First-principles data

Compound & Symmetry & Case & Theory & Remark & Calculated maximum bandgap in the neighbourhood of the Fermi energy [eV] & Calculated E$_{LUMO}$ − E$_{HOMO}$ [eV] \\
\hline
Bi2Sb2STe5 & P1 & neutral Te vacancy (site 5 of 5), 30-atom cell & DFT-PBEsol & - & 0.257 & 0.257 \\
Sn$_{3}$Si$_{3}$N$_{8}$ & P$\bar{6}$ & neutral V$_{N}$ (next to 1 Si), 28-atom supercell & mBJ & doubtful: the moment doesn't fit the electron count, so bands are partly filled on this k-mesh & 1.684 & 0.000 \\
Cd$_{2}$Zn$_{2}$Se$_{2}$TeS & P3m1 & - & DFT-PBEsol & - & 0.337 & 0.337 \\
In$_{2}$Al$_{3}$P$_{4}$As & R3m & Mg$_{In}$ (next to 4 P), 1 out of 8 & DFT-PBEsol & - & 1.209 & 0.000 \\